First-principles data

1. ikunolite (Bi$_4$S$_3$): r²SCAN+rVV10 modulus of rigidity (G) 16 GPa, E-modulus 42 GPa
2. SrIn$_2$S$_4$ (Pnma, no. 62): r²SCAN+rVV10 modulus of rigidity (G) 35 GPa, E-modulus 90 GPa
3. Bi$_4$NbO$_7$Cl$_3$ (Cm, no. 8): r²SCAN+D4 modulus of rigidity (G) 31 GPa, E-modulus 80 GPa
4. Ti2V4C5 (C2/m): r²SCAN modulus of rigidity (G) 177 GPa, E-modulus 425 GPa